With rev-vdW-DF2, we obtain for InAlSeTe [P3m1] a calculated band gap of 0.34 eV.